DFT results

Formula & Symmetry & Functional & Absorption of a small sphere in water (400 to 700 nm) [μm²/μm³] & Absorption of a small sphere in water (700 to 1350 nm) [μm²/μm³] \\
\hline
Nb14RhPd & Cmmm & r2SCAN & 13 & 3.0 \\
Al$_{2}$Pt$_{2}$PdLa & P-3m1 & r2SCAN & 23 & 4.3 \\
NiMoZr$_{2}$ & P4/mmm & r2SCAN & 12 & 4.4 \\
Hf3Sn & Pm-3m & r2SCAN & 16 & 4.4 \\
AuIr$_{4}$Nb$_{5}$ & P4/mmm & r2SCAN & 9.7 & 5.7 \\
HfPoS & P3m1 & r2SCAN+rVV10 & 19 & 3.0 \\
Zn$_{3}$Pd$_{2}$Ca & Cmcm & r2SCAN & 26 & 4.6 \\
Ga$_{2}$Ba$_{2}$Ge$_{2}$P & C2/m & r2SCAN & 14 & 4.3 \\
Zr3GeCN & P-3m1 & r2SCAN & 18 & 4.7 \\
Al$_{2}$MgSi$_{2}$ & P-3m1 & r2SCAN & 3.2 & 0.36 \\
LaRuGa3 & Pm-3m & r2SCAN & 14 & 4.9 \\
La2ScAl3 & R-3m & r2SCAN & 15 & 4.0 \\